Simulation summary

Formula & Space group & Theory & D(E) averaged from about 0.2 eV below to about 0.2 eV above E_F [states/eV per atom] \\
\hline
IrNiSi4 & No. 166 & GGA-PBEsol & 0.225 \\